BN (F-43m), Mn on B's site, charge -1, spin 5/2, about Td symmetry, nucleus: B with 4 N at 1.50 to 1.59 Å, 2.6 Å from the atom with the most spin, mean of 12 alike by r²SCAN on HSE06 geometries -> nuclear quadrupole coupling constant of ¹¹B -0.58 MHz, net spin within the atom's Voronoi cell 0.020 electrons